Simulation summary

PBEsol gives the (11-20) face of rhombohedral SrZrBi2 intermetallic [No. 166] (4.3 Å thin film) an average distance from each atom to its closest neighbor of 2.994 angstrom, a film thickness t from the outermost nuclear positions of 2.660 angstrom and a shortest interatomic contact of 2.878 angstrom.
PBE predicts that the (100) face of orthorhombic Si2CGe [No. 31] (10.0 Å thin film) has an average distance from each atom to its closest neighbor of 2.006 angstrom, a film thickness t from the outermost nuclear positions of 9.872 angstrom and a shortest interatomic contact of 1.790 angstrom.